formula  space group  system  functional  result
triclinic RbBa<sub>2</sub>Sr<sub>2</sub>BiCu<sub>2</sub>O<sub>8</sub>  P-1  -  r²SCAN  bulk elastic modulus 55 GPa
rhombohedral CoZr<sub>4</sub>(AsO<sub>4</sub>)<sub>6</sub>  R-3  gap: HSE06, wavelength: 589, thickness: 500  an independent-particle absorption spectrum (r²SCAN+U, shifted to HSE06's gap)  theoretical absorption onset relative to the band gap 0.89 eV; refractive index at 589 nm 1.75; refractive-index anisotropy at 589 nm 0.003
orthorhombic Mg<sub>2</sub>Zn (100) surface  Ibam  -  r²SCAN  surface energy 0.91 J/m²
monoclinic copper metavanadate (011) surface  P2<sub>1</sub>/c  -  r²SCAN  ionization potential (IP) 7.27 eV
monoclinic NaLiBiSbSe<sub>4</sub>  P2/m  -  r²SCAN+rVV10  density ρ 5.71 g/cc; E<sub>coh</sub> per atom 3.14 eV atom⁻¹
monoclinic CaHg<sub>2</sub>Cd<sub>2</sub>O<sub>4</sub>(OH)Cl (001) surface  C2/m  -  band alignment in G0W0 (on r²SCAN's bands)  G0W0 ionization potential 9.94 eV; EA (G0W0, most stable surface) 7.19 eV
Mg3Fe8Cr(SO4)8F8  P-1  -  r²SCAN+U  volume 12.2 Å^3/atom
CaZnZrF8  I-4  ion: Mn2+, site: Ca  r²SCAN+U, scaled to measurement  E<sub>em</sub>(Mn²⁺) from r²SCAN+U 2.52 eV
triclinic LiLa<sub>7</sub>Ta<sub>7</sub>IO<sub>32</sub>  P1  -  Slack's formula on r²SCAN's elastic constants  lattice thermal conductivity at 300 K from the Slack model 2.3 W/m-K
orthorhombic La<sub>2</sub>Ni<sub>2</sub>Ir (010) surface  Cmce  no spin  r²SCAN  work function 2.63 eV
KNa2BiO4  C2/m  -  r²SCAN+rVV10  density ρ 5.20 g/cc; energy relative to the most stable decomposition products 47 meV atom⁻¹; E<sub>coh</sub> per atom 3.64 eV atom⁻¹
tetragonal BeSiSb<sub>2</sub>  I-42d  -  r²SCAN  E<sub>f</sub> 0.03 eV atom⁻¹
hexagonal YNb<sub>3</sub>O<sub>6</sub>  P6<sub>3</sub>22  He<sub>i</sub> defect  r²SCAN  He binding energy (one added atom) -0.45 eV; relaxation volume Ω<sub>rel</sub> of an interstitial helium atom 2.1 Å^3; total magnetic moment of the cell with one extra He atom relative to the pristine cell 0.00 μB
orthorhombic KTaSe<sub>3</sub>  Pnma  -  r²SCAN  r2SCAN electronic dielectric constant 9.43
Mg8Zn3GaSe12  P1  -  HSEsol  theoretical E<sub>g</sub> 1.32 eV
K2Sr8Te9  P2/m  -  G0W0 from r²SCAN (with r²SCAN's spin-orbit coupling added)  theoretical G0W0+SOC direct band gap 2.40 eV; theoretical minimum direct gap minus fundamental gap from G0W0 with spin-orbit coupling 0.00 eV